[HSE] Zn2AuMg3 in P4/mmm, (110) facet, 7.0 Å film: computed VBM–CBM gap = 0.0 eV
[HSE] ordered Mg2AgIn0.5Ga0.5S4 in Amm2: computed VBM–CBM gap = 3.1 eV
[r²SCAN] NiRu4Zr5 in P4/mmm, (110) facet, 4.5 Å film: computed VBM–CBM gap = 0.0 eV
[HSE06+D3] SnCu2Cl6 in R3, atomically thin sheet, 4 layers: computed VBM–CBM gap = 2.2 eV
[HSE] PtCuAl in P-3m1: computed VBM–CBM gap = 0.0 eV
[HSE12s] ZnRh2Mg2 in P4/mbm: computed VBM–CBM gap = 0.0 eV
[HISS] La2AsSe in P4/mmm, (110) facet, 6.1 Å film: computed VBM–CBM gap = 0.0 eV
[HSE] Y3GeC in Cmcm, (100) facet, 3.7 Å film: computed VBM–CBM gap = 0.0 eV
[HSE06+D3] AsS2 in C2: computed VBM–CBM gap = 2.7 eV
[HISS+SOC] WTi2Si2 in P4/mbm: computed VBM–CBM gap = 0.0 eV
[HSE] KZnP in P63/mmc, (11-20) surface, 10.1 Å film: computed VBM–CBM gap = 2.0 eV
[DFT-LDA] ordered ZnS0.4Se0.2Te0.4 in Cm, (010) facet, 6.0 Å film: computed VBM–CBM gap = 2.2 eV
[r²SCAN] Al8Rh in I4/mmm, (100) facet, 16.8 Å film: computed VBM–CBM gap = 0.0 eV
[HSE] NiY6Br10 in P-1, (001) facet, 8.3 Å film: computed VBM–CBM gap = 1.2 eV
[HSE] AlCu2BS4 in I-4, (100) facet, 5.1 Å film (remark: doubtful: the cells may differ in a second way, such as a distortion that only some of them made, so their differences needn't come from the stated change): computed VBM–CBM gap = 2.7 eV
[HSE12s] Pt2AuZn6 in C2/m, (001) surface, 15.7 Å film: computed VBM–CBM gap = 0.0 eV